Computed values

crystal  system  theory  remark  Bader charge of Si (ground state) [e]  Bader charge of Si (with the core hole, counting its charge) [e]
unterminated 4H-SiC(112̄0) surface  surface Si atom (bonded to 3 C, and to C and Zn of the adsorbate; 0.1 Å below the adsorbate-free surface's top heavy atom) beside reacted ZnEt2 (split into C2H5Zn (on C and Si) and C2H5 (on Si)), surface concentration Γ = 0.93 nm⁻²  r2SCAN on r2SCAN+rVV10 geometries  other products may be lower  2.65  1.66
hydrogen-terminated silicon (110) with one hydrogen atom on each outermost silicon atom  surface Si atom (bonded to H and 2 Si, and to O of the adsorbate; 1.3 Å above the adsorbate-free surface's top heavy atom) beside reacted H2O2 (split into 2 × OH (on Si)), surface concentration Γ = 0.80 nm⁻²  r2SCAN on r2SCAN+rVV10 geometries  other products may be lower  1.51  0.51